{"compound": "wurtzite AlN", "space_group": "P63mc", "system": "S on N's site next to Zn on Al's site, charge 0", "method": "r2SCAN", "⟨q_Bader⟩ over 2 N atoms at 2.4 Å from the defect centre [e]": -2.23, "Bader charge of one N atom 2.5 Å from the defect center [e]": -2.24, "⟨q_Bader⟩ over 3 Al atoms at 2.8 Å from the defect centre [e]": 2.39, "Bader charge of one N atom 3.0 Å from the defect center [e]": -2.41, "⟨q_Bader⟩ over 2 Al atoms at 3.2 Å from the defect centre [e]": 2.42, "⟨q_Bader⟩ over 2 Al atoms at 3.6 Å from the defect centre [e]": 2.41}